compound	symmetry	system	method	remark	result
Cd2AlIn3Se8	R-3m	-	r2SCAN+rVV10	-	harmonic mean of the directional hole effective masses 0.900 m_0
trigonal Zn₆TeS₅	P31m	-	DFT-LDA	-	harmonic mean of the directional hole effective masses 0.396 m_0; VRH shear modulus G 30.75 GPa; Hill Young's modulus EH 81.45 GPa; C11 120.7 GPa; C12 59.94 GPa
tetragonal CoNb₂O₆ (cobalt(II) niobate)	P4₂/mnm	-	r2SCAN+rVV10	doubtful	harmonic mean of the directional hole effective masses 3.417 m_0
ilmenite-type calcium tin oxide	-	-	PBEsol+D3(BJ)	doubtful	harmonic mean of the directional hole effective masses 2.309 m_0
tetragonal Na₃MnO₄	I4̄2m	-	TM	-	harmonic mean of the directional hole effective masses 3.412 m_0; max. atomic spin moment ms 1.600 μB
monoclinic C₁₄H₈S₆	P2₁/c	1 GPa	r2SCAN+D4	-	harmonic mean of the directional hole effective masses 1.982 m_0
BeCuGaSe3	Cc	-	GLLB-SC	-	harmonic mean of the directional hole effective masses 0.410 m_0
SnGeS2Se2	Cm	-1% biaxial strain in the (100) plane	rev-vdW-DF2	doubtful: the gap is so narrow that the bands may be inverted	harmonic mean of the directional hole effective masses 0.575 m_0
cubic LiTaO₃ (lithium metatantalate)	Fd3̄m	-	DFT (PBEsol)	-	harmonic mean of the directional hole effective masses 1.250 m_0
delafossite ScCuO₂	R3̄m	biaxially strained by +1.5% in the (112̄0) plane	HSE06 hybrid DFT	doubtful	harmonic mean of the directional hole effective masses 3.262 m_0
monoclinic Cs₂PbZn₂S₄	C2/m	-	r2SCAN meta-GGA	-	harmonic mean of the directional hole effective masses 1.184 m_0; optical transition energy (median) 5.677 eV
tetragonal Pb₄Zr₃TiO₁₂ (PZT 75/25)	P4/mmm	2 GPa	r2SCAN meta-GGA	-	harmonic mean of the directional hole effective masses 0.496 m_0
Hf2SnS5Se	P3m1	-	rev-vdW-DF2	-	harmonic mean of the directional hole effective masses 0.306 m_0
CSe2	P42/mnm	at 1 GPa	optB86b-vdW	doubtful	harmonic mean of the directional hole effective masses 0.763 m_0
tetragonal Rb₂InH₅	P4/mmm	-	DFT-LDA	-	harmonic mean of the directional hole effective masses 0.629 m_0; VRH shear modulus G 13.06 GPa; Hill Young's modulus EH 32.06 GPa; C11 37.07 GPa; C12 1.12 GPa
rhombohedral NaGaO₂ (sodium metagallate)	R3̄m	-	DFT (PBEsol)	doubtful	harmonic mean of the directional hole effective masses 1.259 m_0
rhombohedral Ca₂AuO₂Cl	R3̄m	biaxially strained by +2% in the (0001) plane	r2SCAN meta-GGA	doubtful	harmonic mean of the directional hole effective masses 7.094 m_0
triclinic C₂₂H₈S₆	P1̄	-	r2SCAN+D3(BJ)	-	harmonic mean of the directional hole effective masses 4.644 m_0
tetragonal FrRb₂TaTe₄	P4̄2m	P222-ordered, unlike-pair fraction 67%	r2SCAN meta-GGA	-	harmonic mean of the directional hole effective masses 1.007 m_0; energy difference ΔE with respect to the I4̄2m ordered configuration 7.153 meV per atom
Mg2Y2MnS6	C2/m	-	DFT (PBEsol)	doubtful	harmonic mean of the directional hole effective masses 2.818 m_0
tetragonal HoSb₂O₄Cl	P4/mmm	-	DFT (PBEsol)	doubtful	harmonic mean of the directional hole effective masses 2.186 m_0
ScCuS2	R-3m	-	DFT (PBEsol)	-	harmonic mean of the directional hole effective masses 0.445 m_0
orthorhombic MgHg₂Zn₃Te₆	Pmm2	2 GPa	PBEsol+D3	-	harmonic mean of the directional hole effective masses 0.193 m_0
monoclinic C₂₂H₈NiO₆S₁₂	P2₁/c	1.5 GPa	r2SCAN+D3(BJ)	-	harmonic mean of the directional hole effective masses 1.455 m_0